First-principles data

HSE06 hybrid DFT predicts that the MnAgSe₂ (10-10) surface (P-3m1) (6.5 Å thick film) (remark: doubtful: it includes the strain energy of another functional's geometry) has a surface energy σ of 0.27 J/m². BEEF-vdW gives the (100) surface of IrCoNi2Al4 (I4mm) (10.0 Å film) (remark: doubtful: it includes the strain energy of another functional's geometry) a surface energy σ of 1.82 J/m². rev-vdW-DF2 predicts that the Zn₂IrGe (0001) surface (P6₃/mmc) (8.2 Å thick film) (remark: doubtful: it includes the strain energy of another functional's geometry) has a surface energy σ of 1.34 J/m². PET-OMat-S (machine-learned potential) gives the (110) surface of CoNiSi (Pnma) (7.3 Å film) a surface energy σ of 2.31 J/m². PBEsol+D3(BJ) gives the Cs₂SbOF₅ (100) surface (I4mm) (9.5 Å thick film) (remark: doubtful: it includes the strain energy of another functional's geometry) a surface energy σ of 0.26 J/m². r2SCAN meta-GGA gives the Ag₆Pt₇ (10-11) surface (R-3m) (13.5 Å thick film) a surface energy σ of 1.41 J/m². HSE12 gives the (010) surface of Pd3Te2 (Ibam) (21.9 Å film) (remark: doubtful: it includes the strain energy of another functional's geometry) a surface energy σ of 0.39 J/m². MACE-MPA-0 (machine-learned potential) predicts that the Sn₂Mg₂Ca₂Ba (10-11) surface (R-3m) (4.3 Å thick film) has a surface energy σ of 0.65 J/m². HSE06 hybrid DFT gives the SnNaF₂Br (010) surface (P2₁/m) (6.1 Å thick film) (remark: doubtful: it includes the strain energy of another functional's geometry) a surface energy σ of 0.17 J/m². r2SCAN+D3(BJ)-ATM gives the CuHf₂Ge (010) surface (P2₁/m) (5.6 Å thick film) a surface energy σ of 2.26 J/m². r2SCAN meta-GGA gives the (110) surface of Ba2Hf3O8 (C2/m) (11.4 Å film) a surface energy σ of 0.96 J/m². r2SCAN+SOC predicts that the (010) surface of Hf3WC4 (C2/m) (4.8 Å film) (remark: doubtful: it includes the strain energy of another functional's geometry) has a surface energy σ of 3.53 J/m². DFT (PBEsol) predicts that the (11-20) surface of Ru2BiO6 (P-31m) (7.8 Å film) has a surface energy σ of 1.22 J/m². r2SCAN+SOC gives the Ag₆La₅Sr (010) surface (Cmmm) (8.0 Å thick film) (remark: doubtful: it includes the strain energy of another functional's geometry) a surface energy σ of 0.85 J/m². DFT-LDA predicts that the FeSeS (001) surface (P2₁3) (13.8 Å thick film) (remark: doubtful: it includes the strain energy of another functional's geometry) has a surface energy σ of 1.42 J/m². r2SCAN meta-GGA gives the AlInCu₂Te₄ (100) surface (I-42m) (15.2 Å thick film) a surface energy σ of 0.56 J/m². DFT (PBEsol) predicts that the AuBaO₂ (11-20) surface (P6₃/mmc) (8.4 Å thick film) has a surface energy σ of 0.39 J/m². HSE06 hybrid DFT gives the NbScO₄ (010) surface (C2/c) (10.5 Å thick film) (remark: doubtful: the cells may differ in a second way, such as a distortion that only some of them made, so their differences needn't come from the stated change) a surface energy σ of 0.97 J/m². DFT (PBEsol) predicts that the Al₂In₃P₄As (100) surface (C2) (18.2 Å thick film) has a surface energy σ of 1.34 J/m². HISS gives the Zn₂Au₂Pd₅ (010) surface (C2/m) (4.0 Å thick film) (remark: doubtful: it includes the strain energy of another functional's geometry) a surface energy σ of 1.35 J/m². HISS gives the Ti₂ZrSiO₈ (100) surface (Cmmm) (9.5 Å thick film) (remark: doubtful: it includes the strain energy of another functional's geometry) a surface energy σ of 1.20 J/m². SCAN+rVV10 predicts that the rocksalt BaPo (110) surface (12.5 Å thick film) (remark: doubtful: it includes the strain energy of another functional's geometry) has a surface energy σ of 0.62 J/m². HSE06 hybrid DFT predicts that the (010) surface of La6GeTe5 (C2/m) (13.5 Å film) (remark: doubtful: it includes the strain energy of another functional's geometry) has a surface energy σ of 0.64 J/m². DFT (PBEsol) gives the anti-K2NiF4-type K₄OBr₂ (100) surface (12.8 Å thick film) a surface energy σ of 0.19 J/m². HSE12+SOC gives the (001) surface of WMo2Si6 (Fmmm) (6.8 Å film) (remark: doubtful: it includes the strain energy of another functional's geometry) a surface energy σ of 2.58 J/m². vdW-DF3-opt1 gives the GaNiV (110) surface (I4mm) (3.8 Å thick film) (remark: doubtful: it includes the strain energy of another functional's geometry) a surface energy σ of 1.99 J/m². HISS predicts that the BiNa₂Rb (110) surface (Fm-3m) (14.1 Å thick film) (remark: doubtful: it includes the strain energy of another functional's geometry) has a surface energy σ of 0.31 J/m². SevenNet-0 (machine-learned potential) gives the ScYN₂ (001) surface (I4₁/amd) (13.9 Å thick film) a surface energy σ of 1.04 J/m². PET-MAD-S 1.6 (machine-learned potential) gives the RuGeSi (001) surface (P4/nmm) (5.4 Å thick film) a surface energy σ of 1.12 J/m². DFT (PBEsol) gives the MoCsTeO₆ (11-20) surface (P312) (8.0 Å thick film) a surface energy σ of 0.34 J/m². HSE03 gives the Ta₃Ge₂ (100) surface (P4/mbm) (13.6 Å thick film) (remark: doubtful: it includes the strain energy of another functional's geometry) a surface energy σ of 2.16 J/m². r2SCAN+rVV10 predicts that the (001) surface of Sc6Rh5Ge (Immm) (20.5 Å film) has a surface energy σ of 1.89 J/m².